Calculated properties

Q: What does optB88-vdW//rev-vdW-DF2 give for CH2NH(ads) → CH2N(ads) + H(ads) on the Rh(111) surface (remark: the same calculation in rev-vdW-DF2 missed its lab check)?
A: The forward activation barrier from the adsorbed reactant is 1.07 eV and the transition-state energy relative to the gas-phase reactant is -0.57 eV.

Q: What does GGA-PBEsol give for Ru substituting for Al at the metastable form of the coincidence interface of RuAl(110) with O-terminated α-quartz SiO2(0001) (10:6 surface-cell coincidence at 0° rotation, SiO2 strained by 1.1% and -1%, one antisite atom per 1.26 nm²) (remark: the same calculation in r2SCAN missed its lab check; an idealized interface, with no sites tried inside the SiO2; the partner has distorted; the clean interface may be only metastable; the interface was relaxed in a higher electronic state; the conductor would break within itself first; the fracture surfaces are metastable; the bare oxygen-rich face may have a lower form)?
A: The Rice–Wang cohesion change ΔW_sep per antisite atom on the RuAl fracture surface (negative means embrittling, positive means strengthening) is 0.22 eV.

Task: estimate the LC-ωPBE-D3(BJ)/SMD//B3LYP-D4 result for the aqueous reaction Si(NH2)2F-NHSiH3 + HF2⁻ (Si–N scission, SiN_x cluster model) (associative pathway, 6 additional explicit waters, etchant concentration 1 mol/L) (remark: this method missed its lab check).
Answer: Gibbs free energy change at 25 °C on going from the separated reactants to transition state 4 (breaking of the Si-N bond) 20.6 kJ/mol and relative free energy of the product complex (PC) at 25 °C, with the sum of the isolated reactants set to zero -60.3 kJ/mol

Q: What does LAK on r2SCAN geometries give for an In atom (bonded to 5 O; to 6 O without the defect; 2.44 Å from the defect) at an O vacancy holding one H (charge +1; as H on metal; the missing O was bonded to 3 In and 1 Ga; nearest metals Ga at 2.0 Å, In at 2.3 Å, In at 2.4 Å, In at 2.5 Å and In at 2.9 Å) in amorphous In-Ga-Zn-O (In:Ga:Zn = 3:1:1) (remark: such values missed their lab check, which had only other elements; a learned potential made the glass)?
A: The nuclear quadrupole interaction constant C_Q(¹¹⁵In) is 198 MHz.

Q: What does r2SCAN + a Boltzmann size-effect model give for anti-rutile Ti2N (J ⟂ [010] within the (101) surface plane, single crystal, Fuchs-Sondheimer-type diffuse surfaces with p = 0) (remark: not checked against measurements; its bulk resistivity comes from a calculation that missed its lab check)?
A: The thin-film resistivity at 295 K and 5 nm thickness is 51.9 micro-ohm cm, the thin-film resistivity at 295 K and 10 nm thickness is 41.1 micro-ohm cm and the thin-film resistivity at 295 K and 20 nm thickness is 35.6 micro-ohm cm.

Q: What does PBE0-D3(BJ)//ωB97X-D3(BJ) give for the post-reaction complex for the gas-phase silyl transfer WBr5 + SiH4 → W(SiH3)Br4 + HBr (2S+1 = 2) (remark: not checked against measurements; strong spin-orbit coupling is left out)?
A: The 298 K enthalpy referenced to the isolated reactants is 37.0 kJ/mol.

Task: estimate the r2SCAN+rVV10 result for Y-substituted polar orthorhombic ZrO2 with Y on 18.8% of cation sites and 4.69% of the O sites vacant to compensate it (σ = 0, single SQS configuration, Zr26Y6O61) (remark: the polar phase is strongly distorted; a more distorted form of the stress-free polar phase is lower).
Answer: density 5.806 g cm⁻³ and effective IR-active phonon frequency 262 cm-1

Q: What does r2SCAN+rVV10 give for one NH3 molecule in Si36N22C28H54 model of a-SiCN:H at 39 at% H (static geometry at the minimum-energy site of one simulation cell, centre 2 Å from the closest atom of the guest-free glass, closest contact N···H = 1.91 Å) (remark: the glass is a bond-switching model)?
A: The net AIM charge on the molecule is 0.02 e, the length of the molecule's longest bond is 1.023 Å, the max. atomic displ. (host atoms) is 0.58 Å and the strain energy E_strain of the host glass is 0.08 eV.

Q: What does optB88-vdW//rev-vdW-DF2 give for cyclo[CH(SiCl3)CHCHCHCH]* -> cyclo[CH(SiCl2)CHCHCHCH]* + Cl* on Si-terminated NiSi2(111) (remark: not checked against measurements)?
A: The energy change of the surface reaction, each species adsorbed on its own is -0.71 eV.

Task: estimate the PBE0-D3(BJ) result for gaseous AgCl(PEt3).
Answer: dipole moment of the molecule, μ 10.06 D, highest occupied molecular orbital (HOMO) energy -6.74 eV, calculated HOMO–LUMO gap 6.18 eV, ZPE correction to the electronic energy 529.7 kJ/mol, standard absolute molar entropy, 298 K 500 J/(mol K) and harmonic vibrational frequency of the most intense IR band 3132 cm-1

Q: What does ωB97M-V/C-PCM//B3LYP-D4 give for the aqueous oxidation of the Si-C bond of Si(OH)3-CH2SiH3 (a cluster model of SiC or SiCO) by peracetic acid (multistep oxidation in 1 M etchant with 3 extra explicit solvent waters) (remark: this method missed its lab check; probably too high, as this functional overestimates saddles with a long O-O bond)?
A: The effective activation Gibbs energy at 25 °C (maximum rise above the lowest preceding minimum, reactants included) is 165.5 kJ/mol and the log10 of the pseudo-first-order Eyring rate constant per bond in s⁻¹ at 25 °C and 1 mol/L etchant is -16.2.

Q: What does rev-vdW-DF2//r2SCAN+rVV10 give for a neutral C atom on N's site in clean GaN(10-10) with its in-plane lattice constants changed by +3.0% (1.40 nm² simulation cell) (remark: r2SCAN+rVV10 missed its lab check)?
A: The energy change on moving the atom from the sixth layer to the top layer is -0.56 eV, the segregation energy from the 6th to the 2nd atomic layer, negative if favorable is -0.47 eV, the 6th-to-3rd-layer segregation energy, negative when segregation is favoured is -0.37 eV and the E_seg, 6th → 4th layer (negative if favorable) is -0.16 eV.